DFT results

rhombohedral ZnAlPSe in R3m, no. 160, (11-20) face, ZnAlPSe-terminated, with ZnAlPSe beneath, from the bulk band edges by DFT (r2SCAN) → IP 5.95 eV
monoclinic C12H8FeN10 in C2/m, no. 12, (1 0 0) face, H-terminated, with H, C, C, CH, N and C beneath, from the bulk band edges by hybrid DFT (HSE06) → IP 4.15 eV
monazite-type SrCrO4, (0 1 0) face, terminated by half a plane of O, with O, SrCrO, O, O, SrCrO, O, 2 O and O beneath, from the bulk band edges by hybrid DFT (HSE06) → IP 8.32 eV
monoclinic Mn2Sn3O8 in C2/m, no. 12, (1 0 0) face, Mn-terminated, with 2 O beneath, from the bulk band edges by r²SCAN+U → IP 5.06 eV
monoclinic Ba2SiTe2Se2 in P2_1/m, no. 11, (1 0 -1) face, Ba-terminated, with Te beneath, from the bulk band edges by hybrid DFT (HSE06) → IP 4.47 eV
orthorhombic TiO(SO4)·H2O in P2_12_12_1, no. 19, (0 0 1) face, O-terminated, with OH beneath, from the bulk band edges by hybrid DFT (HSE06) → IP 8.58 eV
effenbergerite (BaCuSi4O10), (0 0 1) face, terminated by half a plane of Ba, with CuO4 beneath, from the bulk band edges by DFT (r2SCAN) → IP 3.84 eV
orthorhombic SrY2O4 in Cmcm, no. 63, (1 0 0) face, SrY2O4-terminated, with SrY2O4 beneath, from the bulk band edges by DFT (r2SCAN) → IP 5.50 eV